Computed values

| formula | symmetry | system | method | result | experiment |
|---|---|---|---|---|---|
| MgAl<sub>2</sub>O<sub>4</sub> (magnesium aluminum oxide) | No. 12 | (001)-oriented surface | r²SCAN | surface formation energy 0.58 J m-2 | MgAl2O4 (spinel, Fd-3m): mean surface energy 1.8 J/m² (surface enthalpy, average over faces, derived indirectly, oxide melt solution calorimetry) |
| Li<sub>3</sub>B<sub>4</sub>O<sub>6</sub>N | No. 146 | - | r²SCAN | average volume per atom 6.8 Å³/atom | - |
| Pt3AgO | P4/nmm | - | r²SCAN | calculated VBM–CBM gap 0.00 eV | - |
| LiTl2CuSiTe4 | Ima2 | no spin | r²SCAN+rVV10 | average volume per atom 29.4 Å³/atom | - |
| cristobalite-type BPO4 | I-4 | - | r²SCAN+rVV10 | enthalpy of formation -2.52 eV per atom | - |
| ScBe<sub>2</sub>CN | No. 156 | - | r²SCAN | crystallographic density D<sub>x</sub> 3.41 g/cm^3; energy above the lowest-energy combination of other phases 88 meV per atom; cohesive energy 5.76 eV per atom | - |
| N3S3Cl3 | P21/m | - | HSE06+D3 | calculated minimum vertical gap between the valence and conduction bands 3.66 eV; crystallographic density D<sub>x</sub> 2.21 g/cm^3; energy above the lowest-energy combination of other phases 415 meV per atom | N3S3Cl3 (phase not stated): density 2.09 g/cm³ |
| C<sub>8</sub>HS | No. 1 | - | r²SCAN+rVV10 | enthalpy of formation 0.00 eV per atom | - |
| Mo<sub>4</sub>C (molybdenum carbide) | No. 4 | - | r²SCAN | crystallographic density D<sub>x</sub> 9.49 g/cm^3; cohesive energy 6.00 eV per atom; electronic density of states at the Fermi level N(E<sub>F</sub>) 0.614 per eV per atom | - |
| Ca<sub>2</sub>MoCu intermetallic | No. 51 | - | PET-OMat, harmonic, on a structure that the potential relaxed and DFT didn't | frequency of the softest zone-centre optic mode with a machine-learning interatomic potential (negative when imaginary) 6 cm⁻¹; MLIP highest zone-center phonon frequency without the non-analytical correction 272 cm⁻¹; minimum phonon frequency over cell-doubling q-points with a machine-learned interatomic potential (negative values denote imaginary frequencies) 3 cm⁻¹; most negative phonon frequency (MLIP, 0 if no imaginary modes) 0 cm⁻¹; highest phonon frequency from a machine-learned interatomic potential 272 cm⁻¹; average phonon frequency from a machine-learning interatomic potential 133 cm⁻¹ | - |
| GdScUO<sub>6</sub> (gadolinium scandium uranium oxide) | No. 59 | - | r²SCAN | largest site-resolved magnetic moment 6.86 μ_B; saturation magnetization 0.00 T; energy gain of the FM state over the most stable alternative spin configuration -2 meV per magnetic atom | - |
| GeSeS | P-1 | - | r²SCAN+rVV10 | average volume per atom 26.7 Å³/atom | - |
| Cs<sub>2</sub>SnI<sub>4</sub> (cesium tin iodide) | No. 64 | - | r²SCAN+rVV10 | crystallographic density D<sub>x</sub> 4.17 g/cm^3; energy above the lowest-energy combination of other phases 31 meV per atom; cohesive energy 2.80 eV per atom | - |
| Cr<sub>2</sub>V<sub>2</sub>O<sub>7</sub> (chromium vanadium oxide) | No. 2 | - | r²SCAN+U | crystallographic density D<sub>x</sub> 4.82 g/cm^3; energy above the lowest-energy combination of other phases 10 meV per atom | - |
| NbBi<sub>2</sub>Sb (niobium bismuth antimonide) | No. 2 | - | r²SCAN+rVV10 | calculated VBM–CBM gap 0.00 eV | - |
| BaZnSb<sub>2</sub>O<sub>5</sub> | No. 14 | - | r²SCAN | calculated VBM–CBM gap 3.29 eV | - |